Computed values

orthorhombic SnGeSi6O16 (Fmmm) by PBE+D3(BJ) => CBM effective mass 0.37 m_e
MgSn2Br6 (P-31m) by DFT-LDA => elastic stiffness constant C13 33.25 GPa, elastic stiffness constant C33 50.18 GPa, elastic stiffness constant C44 20.87 GPa, Poisson's ratio (Voigt–Reuss–Hill average) 0.362, longitudinal sound velocity v_l (polycrystalline) 3.365 km s⁻¹, polycrystalline transverse sound velocity 1.566 km s⁻¹
CaCdMo2O8 (I-4), Nb substituting for Mo (site 2 of 2), 1 in 4 by PBEsol+U => net μ_spin per cell 1 Bohr magnetons, largest on-site spin moment 0.135 Bohr magnetons
rhombohedral CaTlScN2(11-20) surface (R3m), 6.8 Å slab by DFT (PBEsol) => specific surface energy 1.35 J m⁻²